First-principles data

crystal & symmetry & functional & electron density of states mass [m_e] & effective density of conduction states at 300 K [per cm³] & distance to the next conduction band [eV] & hole mass [m_e] & hole density of states mass [m_e] & effective density of valence states at 300 K [per cm³] \\
\hline
Ra$_3$SrCa$_2$Mo$_2$O$_{12}$ & P-4m2 & r²SCAN & 2.0 & 7.1e+19 & 0.01 & 2.8 & 9.7 & 7.6e+20 \\